Within r2SCAN+rVV10, initially clean bixbyite In2O3(111) with 1.7 O atoms per nm² each replaced by 2 Br (periodic surface cell, 1.78 nm² in area) (remark: from a provisional projection) is found to have a mean Br-In ICOHP (added Br bonded to 2 In) of -2.91 eV and a mean Br-In bond order ICOBI (added Br bonded to 2 In) of 0.43.